Calculated properties

* Fe2IrMn3Si6 [C2/m, #12]: DFT-PBEsol formation enthalpy -0.55 eV/atom
* Ag2MoPt4Ti [P-4m2, #115]: r2SCAN+rVV10 (remark: doubtful: it includes the strain energy of another functional's geometry) formation enthalpy -0.18 eV/atom
* Ge2O6SnTi [Fm-3m, #225]: MACE-MPA-0 (machine-learned potential) formation enthalpy -1.62 eV/atom
* O3TiZn [R-3, #148], R-3 order with 38% unlike pairs: DFT-r2SCAN formation enthalpy -2.66 eV/atom
* GeNiV [I4/mmm, #139]: DFT-r2SCAN formation enthalpy -0.21 eV/atom
* AsBiSe5Sn2 [Cmc21, #36]: DFT-PBEsol formation enthalpy -0.24 eV/atom
* Se4SrY2 [P2/m, #10]: WC formation enthalpy -2.05 eV/atom
* GeInPt5 [P4/mmm, #123]: DFT-HSE06 formation enthalpy -0.57 eV/atom
* ErRhIn5 [P4/mmm]: MACE-MPA-0 (machine-learned potential) formation enthalpy -0.41 eV/atom
* Al2As6GaIn3 [C222, #21]: SevenNet-l3i5 (machine-learned potential) formation enthalpy -0.34 eV/atom
* Cl3Cs3MoO3 [R3, #146]: DFT-PBEsol formation enthalpy -1.96 eV/atom
* Cu2O [P42/mnm, #136]: SevenNet-l3i5 (machine-learned potential) formation enthalpy -0.18 eV/atom [experimental value: Cu2O (cubic, Pn-3m): formation enthalpy -168.6 kJ/mol, or -0.5825 eV/atom]
* F6NaNiRb2 [Fm-3m, #225]: DFT-PBEsol formation enthalpy -2.39 eV/atom
* MgSc2SiSe6 [R-3]: DFT-HSE06 formation enthalpy -1.24 eV/atom
* Ag4S6SeTeTl4 [P1, #1]: WC (remark: doubtful: it includes the strain energy of another functional's geometry) formation enthalpy -0.13 eV/atom
* Au3Ni5 [I-4m2]: DFT-PBEsol formation enthalpy 0.10 eV/atom
* AgAu2Bi2FrK2 [C2/m, #12]: DFT-r2SCAN formation enthalpy -0.43 eV/atom
* Ni4Ti3V [P4/mmm, #123]: MACE-MPA-0 (machine-learned potential) formation enthalpy -0.25 eV/atom
* Ga5La3Ni [P-62m, #189]: DFT-r2SCAN formation enthalpy -0.64 eV/atom
* PbSe3Sn [Amm2, #38]: DFT-PBEsol (remark: doubtful: the cells may differ in a second way, such as a distortion that only some of them made, so their differences needn't come from the stated change) formation enthalpy -0.25 eV/atom
* Sc4FeZn3 [P4/mmm]: DFT (LDA) (remark: doubtful: it includes the strain energy of another functional's geometry) formation enthalpy -0.36 eV/atom
* Cd3SeSnTe3 [Amm2, #38]: DFT-HSE06 formation enthalpy -0.43 eV/atom
* As3Be2BiSi2 [C2, #5]: SevenNet-l3i5 (machine-learned potential) formation enthalpy -0.02 eV/atom
* CuLu2O4 [I4/mmm, #139]: DFT-r2SCAN formation enthalpy -2.90 eV/atom